Simulation summary

formula & system & method & remark & Ru 3d5/2 core-level binding energy relative to E$_{F}$ (calibrated against one experimental peak) [eV] & Ru 3d5/2 core-level shift with respect to the substrate line [eV] \\
\hline
clean Ru(0001) surface & surface Ru atom (bonded to 9 Ru, and to Al of the adsorbate; level with the adsorbate-free surface's top heavy atom) beside the adsorbed product of the step AlMe3 → AlMe2* + Me*, adsorbed at an areal density of 0.99/nm² & RPBE ΔSCF on r²SCAN+rVV10 geometries & its lab check passed, but had no case like this; the product may have lower forms & 279.55 & -0.45 \\